According to AM05, Mg3ZnSn2O8 in R-3m has an electron effective mass m* of 0.23 m_0.
According to PBEsol, YVAs2 in P4/mmm (+1.5% (001) biaxial strain) has a lattice parameter a of 3.921 Å, a c-axis lattice parameter of 5.415 Å, a density ρ of 5.779 g cm⁻³, a mean nearest-neighbor separation of 2.708 Å, a minimum first-shell distance around Y of 2.708 Å and a maximum first-shell bond length around yttrium of 2.772 Å.